Relaxed structures from a DFT study of Cu at the coincidence interface of Ir(111) with Al-terminated α-Al2O3(0001)

They can include metastable forms and reference structures, such as a clean host or a free molecule. Learned potentials proposed many of the starting structures, and made any amorphous part.

A slab (Al32CuIr71O48), relaxed in r2SCAN with the first 28 atoms held:
152
Lattice="8.1561 4.7089 0 -8.1561 4.7089 0 0 0 33.25" pbc="T T F"
O 1.308 0.858 13.185
O 0.092 3.149 13.185
O 2.684 3.057 13.185
O -2.77 3.213 13.185
O 5.386 3.213 13.185
O -1.394 5.411 13.185
O 6.762 5.411 13.185
O -3.986 5.504 13.185
O 4.17 5.504 13.185
O 1.308 5.567 13.185
O 2.684 7.766 13.185
O 0.092 7.858 13.185
Al -1.357 2.355 13.699
Al -5.436 4.709 13.699
Al 2.721 4.709 13.699
Al -1.357 7.064 13.699
Ir 1.307 0.819 15.738
Ir 2.719 3.075 15.738
Ir -2.771 3.173 15.738
Ir 0.058 3.17 15.738
Ir 5.385 3.173 15.738
Ir -1.359 5.43 15.738
Ir 6.797 5.43 15.738
Ir -4.02 5.525 15.738
Ir 1.307 5.528 15.738
Ir 4.136 5.525 15.738
Ir 2.719 7.784 15.738
Ir 0.058 7.879 15.738
Al 0.002 0 6.496
Al -4.076 2.355 6.496
Al 4.08 2.355 6.496
Al 0.002 4.709 6.496
O 2.613 1.553 6.672
O 0.041 1.671 6.672
O 1.43 3.84 6.672
O -1.465 3.908 6.672
O 6.691 3.908 6.672
O -4.037 4.026 6.672
O 4.12 4.026 6.672
O -2.649 6.194 6.672
O 5.508 6.194 6.672
O 2.613 6.262 6.672
O 0.041 6.38 6.672
O 1.43 8.549 6.672
Al -1.357 2.355 7.564
Al -5.435 4.709 7.564
Al 2.721 4.709 7.564
Al -1.357 7.064 7.564
Al 1.361 2.355 7.828
Al -2.717 4.709 7.828
Al 5.439 4.709 7.828
Al 1.361 7.064 7.828
O -1.354 0.888 8.833
O -2.629 3.085 8.833
O -0.089 3.091 8.833
O -5.432 3.243 8.833
O 2.724 3.243 8.833
O -6.707 5.439 8.833
O -4.167 5.445 8.833
O 1.449 5.439 8.833
O 3.989 5.445 8.833
O -1.354 5.597 8.833
O -2.629 7.794 8.833
O -0.089 7.8 8.833
Al 0.002 0 9.714
Al -4.076 2.355 9.714
Al 4.08 2.355 9.714
Al 0.002 4.709 9.714
Al -1.357 2.355 10.162
Al -5.435 4.709 10.163
Al 2.721 4.709 10.162
Al -1.357 7.064 10.162
O 0.007 1.462 11.033
O 2.812 1.628 11.033
O -4.072 3.817 11.033
O 4.085 3.817 11.033
O -1.267 3.982 11.033
O 1.266 3.974 11.033
O 6.89 3.982 11.033
O 0.007 6.171 11.033
O -2.812 6.329 11.033
O 2.812 6.337 11.033
O 5.344 6.329 11.033
O 1.266 8.683 11.033
Al 1.361 2.355 12.015
Al -2.717 4.71 12.015
Al 5.44 4.71 12.015
Al 1.361 7.063 12.015
Al 0.002 0 12.284
Al -4.076 2.355 12.284
Al 0.002 4.709 12.284
Al -4.076 7.064 12.284
Ir 0 0 17.942
Ir -4.077 2.354 17.947
Ir -1.359 2.353 17.909
Ir -5.436 4.708 17.909
Ir 0.002 4.71 17.942
Ir 2.719 4.71 17.91
Ir -4.076 7.062 17.942
Ir -1.359 7.063 17.915
Ir 1.36 2.355 17.958
Ir -2.715 4.707 17.966
Ir 5.435 4.708 17.966
Ir 1.361 7.067 17.966
Ir -2.714 1.574 20.135
Ir 0.003 1.572 20.135
Ir 2.72 1.57 20.135
Ir -6.795 3.93 20.136
Ir -4.08 3.925 20.135
Ir -1.352 3.922 20.137
Ir 1.362 3.923 20.134
Ir 4.075 3.922 20.137
Ir -2.719 6.283 20.135
Ir 0 6.276 20.135
Ir 2.723 6.275 20.136
Ir -1.352 8.633 20.135
Ir -1.345 0.792 22.377
Ir -5.434 3.137 22.374
Ir -2.72 3.142 22.374
Ir -0.003 3.145 22.364
Ir 2.728 3.143 22.364
Ir 5.443 3.142 22.374
Ir -6.794 5.488 22.364
Ir -4.086 5.502 22.377
Ir -1.359 5.496 22.373
Ir 1.362 5.481 22.376
Ir 4.084 5.497 22.374
Ir 0.003 7.846 22.374
Cu 1.361 2.355 24.527
Ir 0.012 0.013 24.578
Ir -4.077 2.357 24.579
Ir -1.342 2.358 24.574
Ir 4.066 2.358 24.578
Ir -5.444 4.722 24.576
Ir -2.72 4.712 24.578
Ir 0.009 4.695 24.58
Ir 2.716 4.696 24.574
Ir 5.444 4.712 24.579
Ir -1.356 7.063 24.574
Ir 1.362 7.06 24.578
Ir -2.712 1.576 26.74
Ir 0.018 1.581 26.721
Ir 2.705 1.58 26.721
Ir -6.794 3.938 26.732
Ir -4.08 3.926 26.741
Ir -1.345 3.918 26.732
Ir 1.363 3.907 26.721
Ir 4.07 3.919 26.733
Ir -2.719 6.286 26.742
Ir 0 6.275 26.74
Ir 2.725 6.273 26.742
Ir -1.351 8.634 26.74

A slab (Al32CuIr72O48), relaxed in r2SCAN with the first 28 atoms held:
153
Lattice="8.1561 4.7089 0 -8.1561 4.7089 0 0 0 33.25" pbc="T T F"
O 1.308 0.858 13.185
O 0.092 3.149 13.185
O 2.684 3.057 13.185
O -2.77 3.213 13.185
O 5.386 3.213 13.185
O -1.394 5.411 13.185
O 6.762 5.411 13.185
O -3.986 5.504 13.185
O 4.17 5.504 13.185
O 1.308 5.567 13.185
O 2.684 7.766 13.185
O 0.092 7.858 13.185
Al -1.357 2.355 13.699
Al -5.436 4.709 13.699
Al 2.721 4.709 13.699
Al -1.357 7.064 13.699
Ir 1.307 0.819 15.738
Ir 2.719 3.075 15.738
Ir -2.771 3.173 15.738
Ir 0.058 3.17 15.738
Ir 5.385 3.173 15.738
Ir -1.359 5.43 15.738
Ir 6.797 5.43 15.738
Ir -4.02 5.525 15.738
Ir 1.307 5.528 15.738
Ir 4.136 5.525 15.738
Ir 2.719 7.784 15.738
Ir 0.058 7.879 15.738
Al 0.002 0 6.496
Al -4.076 2.355 6.496
Al 4.08 2.355 6.496
Al 0.002 4.709 6.496
O 2.613 1.553 6.672
O 0.041 1.671 6.672
O 1.429 3.84 6.672
O -1.465 3.908 6.672
O 6.691 3.908 6.672
O -4.037 4.026 6.672
O 4.119 4.026 6.672
O -2.649 6.194 6.672
O 5.507 6.194 6.672
O 2.613 6.262 6.672
O 0.041 6.38 6.672
O 1.429 8.549 6.672
Al -1.357 2.355 7.564
Al -5.435 4.709 7.565
Al 2.721 4.709 7.565
Al -1.357 7.064 7.564
Al 1.361 2.355 7.828
Al -2.717 4.709 7.828
Al 5.439 4.709 7.828
Al 1.361 7.064 7.828
O -1.354 0.888 8.833
O -2.629 3.085 8.833
O -0.089 3.091 8.833
O -5.432 3.243 8.833
O 2.724 3.243 8.833
O -6.707 5.439 8.833
O -4.167 5.445 8.833
O 1.449 5.44 8.833
O 3.989 5.445 8.833
O -1.354 5.598 8.833
O -2.629 7.794 8.833
O -0.089 7.8 8.833
Al 0.002 0 9.714
Al -4.076 2.355 9.714
Al 4.08 2.355 9.714
Al 0.002 4.709 9.714
Al -1.357 2.355 10.162
Al -5.436 4.709 10.162
Al 2.721 4.709 10.162
Al -1.357 7.064 10.162
O 0.007 1.462 11.034
O 2.811 1.628 11.034
O -4.072 3.817 11.034
O 4.085 3.817 11.034
O -1.267 3.982 11.034
O 1.266 3.974 11.034
O 6.89 3.982 11.033
O 0.006 6.172 11.034
O -2.812 6.329 11.034
O 2.812 6.337 11.034
O 5.344 6.329 11.034
O 1.266 8.683 11.034
Al 1.361 2.355 12.014
Al -2.717 4.709 12.015
Al 5.44 4.709 12.015
Al 1.361 7.064 12.015
Al 0.002 0 12.284
Al -4.076 2.355 12.284
Al 4.08 2.355 12.284
Al 0.002 4.709 12.284
Ir -4.077 2.355 17.948
Ir -1.358 2.355 17.916
Ir -8.154 4.708 17.948
Ir -5.436 4.708 17.916
Ir 0.002 4.71 17.948
Ir 2.719 4.708 17.915
Ir -4.077 7.062 17.948
Ir -1.358 7.062 17.916
Ir 1.361 2.355 17.956
Ir -2.718 4.71 17.956
Ir 5.438 4.709 17.956
Ir 1.361 7.063 17.956
Ir -2.716 1.57 20.135
Ir 0.001 1.57 20.135
Ir -6.796 3.926 20.134
Ir -4.075 3.924 20.138
Ir -1.356 3.922 20.135
Ir 1.36 3.924 20.137
Ir 4.081 3.926 20.135
Ir 6.8 3.925 20.136
Ir -5.436 6.277 20.138
Ir -2.717 6.281 20.137
Ir 0.001 6.281 20.138
Ir 2.723 6.277 20.138
Ir -1.357 0.785 22.376
Ir 1.364 0.787 22.373
Ir -5.439 3.142 22.366
Ir -2.719 3.141 22.374
Ir 0.005 3.141 22.374
Ir 2.726 3.142 22.366
Ir -4.075 5.495 22.375
Ir -1.356 5.489 22.366
Ir 1.362 5.495 22.375
Ir 4.079 5.496 22.374
Ir -2.716 7.847 22.373
Ir 0.002 7.846 22.374
Ir -0.002 0.004 24.586
Ir -1.356 2.35 24.582
Ir -4.071 2.353 24.586
Ir 1.358 2.353 24.587
Ir 4.079 2.359 24.582
Ir -5.438 4.706 24.578
Ir -2.712 4.709 24.583
Ir -0.002 4.709 24.582
Ir 2.724 4.707 24.578
Ir 5.445 4.712 24.587
Ir -1.357 7.069 24.582
Ir 1.363 7.068 24.583
Ir -2.723 6.277 26.75
Ir 0.009 6.277 26.75
Ir 2.716 6.273 26.75
Ir -2.755 1.594 26.773
Ir 0.041 1.594 26.773
Ir -6.789 3.923 26.755
Ir -4.075 3.933 26.75
Ir -1.357 3.929 26.756
Ir 1.362 3.933 26.75
Ir 4.074 3.922 26.755
Ir -5.428 6.273 26.75
Ir -1.356 8.586 26.774
Cu -1.357 0.785 28.67
